We ran PBEsol ΔSCF on HSE06 geometries on a Ge atom (bonded to 2 Si at 2.40 to 2.45 Å and 1 Ge at 2.48 Å; 0.0 Å from the defect's centre; 1.0 Å into the Si0.75Ge0.25 from the interface) at a Ge dangling bond (backed by two Si and one Ge) (charge -1; 1.0 Å into the Si0.75Ge0.25 from the interface) in a stack of SiO2/Si0.75Ge0.25(001) stack (unstrained substrate) (remark: atoms' shifts narrowly missed their lab check; one small model of the interface; the alloy is an ordered stand-in) and found that its core-level Ge 2p binding-energy shift (relative to the mean line inside the Si0.75Ge0.25 without the defect) is -1.30 eV, its initial-state part of the Ge 2p shift (relative to the mean line inside the Si0.75Ge0.25 without the defect) is -1.31 eV and its final-state (screening) part of the Ge 2p shift (relative to the mean line inside the Si0.75Ge0.25 without the defect) is 0.01 eV.

When Al diffusing along the Σ11 (113)[1-10] STGB of fcc Ir is calculated with GGA-PBEsol (remark: the same calculation in r2SCAN missed its lab check), the segregation energy from its most stable site in bulk Ir (negative if bound) is -0.23 eV.

We ran optB88-vdW//rev-vdW-DF2 on the reaction N2H4* → 2 NH2* on Ru(10-15) precovered with 1.8 PhEt per nm² (1.69 nm² cell, PhEt: ethylbenzene) (remark: the same calculation in rev-vdW-DF2 missed its lab check on clean surfaces' barriers; any barrier to entering the layer is left out) and found that its energy of the transition state relative to the gas-phase reactant is -1.12 eV.

When F on O's site next to interstitial H in HfSiO4 (space group I41/amd) (charge -1, spin 1/2, about C1 symmetry, nucleus: O with 1 Si at 1.61 Å and 2 Hf at 2.20 Å, 2.2 Å from the atom with the most spin) is calculated with DD-PBE0 on HSE06 geometries (remark: this charge is never the stable one), the isotropic ¹⁷O hyperfine coupling a is 1.81 MHz, the axial ¹⁷O hyperfine coupling b (A∥ = a + 2b) is -2.05 MHz and the net spin on the atom (in its Voronoi cell) is 0.042 electrons.

When Zn on Mo's site in Mo3Al (space group Pm-3n) (rich limits set by the pure elements or spontaneous vacancies, ignoring other compounds) is calculated with r²SCAN (remark: not checked against measurements), the solution energy (Mo-rich, Zn from bulk Zn) is 1.64 eV and the solution energy (Al-rich, Zn from bulk Zn) is 1.30 eV.

We ran BEEF-vdW on rev-vdW-DF2 geometries on an ordered monolayer of the thiol C6HF5S (R-SH → RS* + ½ H2, R = pentafluorophenyl) on pristine (100) facet of Cu (grafting density 3.16 molecules/nm², 2 per simulation cell) (remark: not checked against measurements; without the metal adatoms that real thiolates bind) and found that its reaction energy per molecule (from the uncoated surface and the gas, negative if favourable) is -1.35 eV.

When gaseous ZnCl(acac) (name: (acetylacetonato)chlorozinc) is calculated with G0W0@ωB97X-D3(BJ)//ωB97X-D3(BJ) (remark: not checked against measurements), the binding energy of occupied level 8 (counted from the highest, with levels of like energy grouped) is 13.6 eV, the binding energy of occupied level 9 (counted from the highest, with levels of like energy grouped) is 14.1 eV, the binding energy of occupied level 10 (counted from the highest, with levels of like energy grouped) is 14.6 eV, the binding energy of occupied level 11 (counted from the highest, with levels of like energy grouped) is 14.8 eV, the binding energy of occupied level 12 (counted from the highest, with levels of like energy grouped) is 15.2 eV and the binding energy of occupied level 13 (counted from the highest, with levels of like energy grouped) is 15.4 eV.

We ran r²SCAN on the As–Sb complex (As_Ge–Sb_Ge) in diamond-cubic Ge (global-minimum configuration found for each charge state) and found that its relaxation volume (charge 0) is 14.7 Å³, its slope of the formation energy with tensile biaxial strain in the (001) plane (charge 0) is -86 meV/%, its slope of the formation energy with tensile strain under uniaxial stress along [110] (charge 0, minimum over orientations) is -62 meV/% and its slope of the formation energy with tensile strain under uniaxial stress along [110] (charge 0, maximum over orientations) is -22 meV/%.

When a Ga atom (bonded to 4 O; to 6 O without the defect; 2.49 Å from the defect) at an O vacancy (charge +2; the missing O was bonded to 1 In, 2 Ga and 1 Zn; nearest metals Zn at 2.4 Å, Ga at 2.5 Å, In at 2.8 Å, Ga at 2.9 Å and Ga at 3.5 Å) in amorphous In-Ga-Zn oxide (In:Ga:Zn = 3:2:1) is calculated with LAK on r²SCAN geometries (remark: such values missed their lab check; a learned potential made the glass), the quadrupole coupling C_Q of ⁷¹Ga is -13.6 MHz.

We ran rev-vdW-DF2//r²SCAN+rVV10 on C2H4 adsorbed on amorphous HfO2 with 6.7 F per nm² (coverage 0.84 per nm², intact) (remark: not checked against measurements; one small patch, and a learned potential made the glass; the surface is metastable, as it has a lower form) and found that its adsorption energy (negative if bound) is -0.50 eV.

We ran HSE06 on r²SCAN+rVV10 geometries on hexagonal wurtzite Al0.75Sc0.25N with a cation-site Ti fraction of 8.33% and an anion-site C fraction of 8.33% (σ = 0, Al32Sc12Ti4C4N44 SQS (one configuration), lowest path found for P reversal of 48 f.u., no constraint on the path) (remark: not checked against measurements) and found that its switching barrier is 64.1 meV per formula unit.

We ran r²SCAN+rVV10 on an AbC CaB-derived SnSSe/PtSe2 bilayer with the upper SnSSe layer translated by 1/6 of the long diagonal, Se-Sn-S from the bottom (stacking written bottom to top (capitals = anions), both layers on one strained lattice, AbC AbC at 1/3) (remark: not checked against measurements) and found that its energy relative to AbC AbC stacking is 53.20 meV per unit cell, its interlayer spacing between the facing atomic planes is 3.523 Å and its electrostatic potential step (vacuum above minus below) is -223.3 mV.

We ran r²SCAN-D4//rev-vdW-DF2 on solid Mn(C3HF4)(CO)5 (C3HF4 has SMILES FC(F)=[C-]C(F)F) (molecular crystal, space group P21/c, 4 formula units per primitive cell) (remark: the same calculation in rev-vdW-DF2 missed its lab check on differences between like compounds) and found that its static sublimation energy (no vibrations) is 85.9 kJ/mol, its sublimation enthalpy at 298 K is 80.8 kJ/mol and its D4 dispersion part of the static sublimation energy is 47.9 kJ/mol.

We ran harmonic transition-state theory on RPBE//rev-vdW-DF2 on the reaction Al(C2H5)3* → Al(C2H5)2* + C2H5* on Al-terminated γ-TiAl(110) precovered with 17.5 F per nm² (1.37 nm² cell) (remark: the surface itself rearranges; the layer has a lower arrangement that the search missed; the barrier may be too high, as the path starts above the reactants' lowest state; the search may have missed a lower arrangement of the layer; may include a further rebuilding of the surface; may be too fast, as any rise to the separated fragments isn't counted) and found that its log10 of the forward rate constant in s⁻¹ (200 °C) is 2.0, its log10 of the forward rate constant in s⁻¹ (300 °C) is 3.8 and its log10 of the forward rate constant in s⁻¹ (400 °C) is 5.0.

When a Nb substitutional on Ga (Nb_Ga) in zinc-blende GaP (space group No. 216) (charge +1, spin 1/2, about D2d symmetry, nucleus: Ga with 4 P at 2.35 to 2.38 Å, 3.91 Å from the atom with the most spin, mean of 8 alike) is calculated with HSE, the net spin on the atom (in its Voronoi cell) is 0.014 electrons, the net s spin on the atom (in its PAW sphere) is 0.006 electrons and the net p spin on the atom (in its PAW sphere) is 0.010 electrons.

When an ordered monolayer of the thiol C6H6S (R-SH → RS* + ½ H2, R = phenyl) on pristine (100) face of TiC is calculated with BEEF-vdW on rev-vdW-DF2 geometries (remark: not checked against measurements; a small difference, which magnifies errors), the reaction energy per added molecule (on going from 3.06 to 3.57 per nm², negative if favourable) is -0.3 eV and the reaction energy per added molecule (on going from 3.57 to 4.29 per nm², negative if favourable) is 0.4 eV.